{"compound": "GaSe2", "space_group": "P-1, #2", "method": "r2SCAN+rVV10", "elastic constant (C11) [GPa]": 81.3, "elastic constant (C12) [GPa]": 13.2, "elastic constant (C13) [GPa]": 4.5, "elastic constant (C22) [GPa]": 21.8, "elastic constant (C23) [GPa]": 14.7, "elastic constant (C33) [GPa]": 81.9}
{"compound": "Ca3YZn4", "space_group": "P4/mmm, #123", "method": "r²SCAN", "elastic constant (C11) [GPa]": 67.4, "elastic constant (C12) [GPa]": 31.2, "elastic constant (C13) [GPa]": 27.7, "elastic constant (C33) [GPa]": 70.7, "elastic constant (C44) [GPa]": 36.2, "elastic constant (C66) [GPa]": 38.5}
{"compound": "Y3Ga5", "space_group": "Pnma", "method": "r²SCAN", "elastic constant (C44) [GPa]": 48.7, "elastic constant (C55) [GPa]": 38.7, "elastic constant (C66) [GPa]": 47.4}
{"compound": "MnSb4S7", "space_group": "C2/m, #12", "method": "r2SCAN+rVV10", "elastic constant (C46) [GPa]": -1.9}